Within HSE, interstitial Pd in cubic SrTiO3 (Pm-3m) (remark: a lower state may be missing; less sure for a partly filled d or f shell; the host's gap is unsure; this method missed its lab check) is found to have a transition level above valence band (+2/+1) of 2.76 eV, a transition level below conduction band (+2/+1) of 0.57 eV, a transition level above valence band (+1/0) of 3.14 eV and a transition level below conduction band (+1/0) of 0.20 eV.